Calculations on hexagonal In2SeS (P-6m2) (biaxial ε∥ = +2%, (0001) plane) with PET-MAD-S 1.6+D3(BJ) (machine-learned potential) yield a lowest optical phonon at the zone centre (negative if imaginary) of 21.10 cm⁻¹.

With DFT-PBE, we obtain for HgZnSSe (R3m) a lowest optical phonon at the zone centre (negative if imaginary) of 34.48 cm⁻¹.

Calculations on hexagonal close-packed Ni with EAM (force field) yield a lowest optical phonon at the zone centre (negative if imaginary) of 135.0 cm⁻¹.

With PET-OMat-S (machine-learned potential), we obtain for an ultrathin sheet of InTe (cell parameters taken from InSe) a lowest optical phonon at the zone centre (negative if imaginary) of 29.78 cm⁻¹.

Calculations on β-Sn3N4 (P63/m) with MACE-MPA-0+D3(BJ) (machine-learned potential) yield a lowest optical phonon at the zone centre (negative if imaginary) of -79.52 cm⁻¹.

With AM05, we obtain for beta1-Ni3Si (biaxial ε∥ = -1%, (001) plane) a lowest optical phonon at the zone centre (negative if imaginary) of 202.2 cm⁻¹.

With PET-OMat-S (machine-learned potential), we obtain for TlGaSb2 (P4/mmm) (remark: doubtful: it relaxed to a cell whose proportions differ from the given one's by over 8%) a lowest optical phonon at the zone centre (negative if imaginary) of -68.75 cm⁻¹.

With PET-OMat-S (machine-learned potential), we obtain for hexagonal Ir2Co3Al5 (P-6m2) a lowest optical phonon at the zone centre (negative if imaginary) of 29.35 cm⁻¹.

Calculations on trigonal HfTe2 (P-3m1) (cell parameters taken from PdTe2) with optB88-vdW yield a lowest optical phonon at the zone centre (negative if imaginary) of 133.8 cm⁻¹.

Calculations on orthorhombic LuTaO4 (Cmmm) with DFT-PBE yield a lowest optical phonon at the zone centre (negative if imaginary) of -105.4 cm⁻¹.

Calculations on trigonal CdZnSSe (P3m1) (pressurized to 6 GPa) with PBE+D3(BJ) yield a lowest optical phonon at the zone centre (negative if imaginary) of 19.44 cm⁻¹.

Calculations on Ba3Hf2SnO9 (P-3m1) with MACE-MPA-0 (machine-learned potential) yield a lowest optical phonon at the zone centre (negative if imaginary) of 87.63 cm⁻¹.

Calculations on hexagonal GaInO3 (P63/mmc) with DFT-PBE yield a lowest optical phonon at the zone centre (negative if imaginary) of 80.99 cm⁻¹.

With DFT-PBEsol, we obtain for rutile (TiO2) ((001) in-plane biaxial strain of +1%, no out-of-plane cell relaxation) (remark: doubtful) a lowest optical phonon at the zone centre (negative if imaginary) of -73.63 cm⁻¹.

With PET-OMAD-S (machine-learned potential), we obtain for AgPb4Se4S4 (R3m) a lowest optical phonon at the zone centre (negative if imaginary) of 22.68 cm⁻¹.

With DFT-PBE, we obtain for vacancy-ordered double perovskite Cs2ZrCl6 a lowest optical phonon at the zone centre (negative if imaginary) of 29.69 cm⁻¹, a mean electronic relative permittivity of 2.747, a long-wavelength refractive index (mean over directions) of 1.657 and a birefringence (extraordinary less ordinary index) of 0.000.

With EAM (force field), we obtain for orthorhombic Fe2Co2PtNi7 (Pmm2) a lowest optical phonon at the zone centre (negative if imaginary) of 90.42 cm⁻¹.

With PBE+D3, we obtain for rhombohedral SiGe (R-3m) a lowest optical phonon at the zone centre (negative if imaginary) of 77.92 cm⁻¹.

With BLYP, we obtain for α-MoB2 a lowest optical phonon at the zone centre (negative if imaginary) of 239.3 cm⁻¹.

With DFT-PBEsol, we obtain for trigonal Ba2TiSbS6 (P-3m1) a lowest optical phonon at the zone centre (negative if imaginary) of -50.03 cm⁻¹.

With MACE-MPA-0 (machine-learned potential), we obtain for trigonal Tl4GeSnF12 (P-3m1) a lowest optical phonon at the zone centre (negative if imaginary) of -26.02 cm⁻¹.

With PET-OMat-S (machine-learned potential), we obtain for monoclinic TiVO4 (Pc) a lowest optical phonon at the zone centre (negative if imaginary) of 29.03 cm⁻¹.

Calculations on ThAu2Al2 (P4/nmm) (+1.5% biaxial strain in the (110) plane) with DFT-PBEsol yield a lowest optical phonon at the zone centre (negative if imaginary) of 48.98 cm⁻¹.

Calculations on orthorhombic Fe2CoPt2Cu3 (Pmm2) with PET-OMat-S (machine-learned potential) yield a lowest optical phonon at the zone centre (negative if imaginary) of 93.25 cm⁻¹.